{"compound": "BaAg₂SiSe₄", "space_group": "I-42m", "method": "optB88-vdW", "volume [Å^3/atom]": 27.1}
{"compound": "La₂InAl", "space_group": "P4/mmm", "method": "DFT-PBEsol", "Debye temperature derived from elastic moduli [K]": 224.3}
{"compound": "BaMgS₂O₈", "space_group": "P-3m1", "method": "DFT-PBEsol", "total (electronic + ionic) dielectric constant": 7.5}
{"compound": "ZrRu3B", "space_group": "Pm-3m", "method": "SevenNet-0 (machine-learned potential)", "ΔH_f [eV per atom]": -0.49}
{"compound": "SrLiAs", "space_group": "P6₃/mmc", "method": "PET-OMat-S (machine-learned potential)", "arithmetic mean of the Voigt and Reuss shear moduli [GPa]": 31.89, "Hill-averaged Young's modulus [GPa]": 75.32, "second-order elastic constant C11 [GPa]": 90.61, "second-order elastic constant C12 [GPa]": 17.27, "second-order elastic constant C13 [GPa]": 21.55, "second-order elastic constant C33 [GPa]": 58.06}
{"compound": "Sc₃O", "space_group": "P6₃22", "method": "DFT-r2SCAN", "volume [Å^3/atom]": 17.9}
{"compound": "TaTiRu₃Co₃", "space_group": "P4mm", "method": "DFT-r2SCAN", "density of states N(E) averaged over approximately E_F ± 0.2 eV [states/eV per atom]": 1.099}
{"compound": "MgCd₃Zn₂Se₆", "space_group": "P3m1", "system": "+1.6% biaxial strain in the (11-20) plane", "method": "DFT-PBEsol", "elastic strain energy [meV per atom]": 3.425, "average in-plane stress (tensile positive) [GPa]": 1.340}
{"compound": "BaCaBi₂O₄I₂", "space_group": "Amm2", "system": "+1% biaxial strain in the (001) plane", "method": "DFT-PBEsol", "total (electronic + ionic) dielectric constant": 16.4}
{"compound": "Ba6In4AsP7", "space_group": "P1", "method": "DFT-PBEsol", "v_L (polycrystal) [km s⁻¹]": 3.869, "transverse acoustic velocity v_T in polycrystalline form [km s⁻¹]": 2.133, "Debye temperature derived from elastic moduli [K]": 229.1}
{"compound": "ZrAuZn₂", "space_group": "F-43m", "method": "DFT-PBEsol", "remark": "without LO-TO splitting", "maximum zone-center phonon frequency (no LO-TO splitting) [cm⁻¹]": 190}
{"compound": "thortveitite (Sc₂Si₂O₇)", "method": "DFT-PBEsol", "remark": "without LO-TO splitting", "maximum zone-center phonon frequency (no LO-TO splitting) [cm⁻¹]": 1129}
{"compound": "VFeRhPt", "space_group": "Pmmm", "method": "PET-OMat-S (machine-learned potential)", "arithmetic mean of the Voigt and Reuss shear moduli [GPa]": 112.5, "Hill-averaged Young's modulus [GPa]": 262.5, "ν_H": 0.167, "v_L (polycrystal) [km s⁻¹]": 4.762, "transverse acoustic velocity v_T in polycrystalline form [km s⁻¹]": 3.011, "Debye temperature derived from elastic moduli [K]": 413.8}
{"compound": "BaLaNi2Sb2", "space_group": "P-3m1", "method": "DFT-PBEsol", "volume [Å^3/atom]": 25.0}
{"compound": "CoWF₆", "space_group": "R-3", "method": "MS-B86bl", "calculated energy gap [eV]": 0.00}
{"compound": "La3O4Br", "space_group": "P4/mmm", "method": "DFT-PBEsol", "remark": "without LO-TO splitting", "maximum zone-center phonon frequency (no LO-TO splitting) [cm⁻¹]": 517}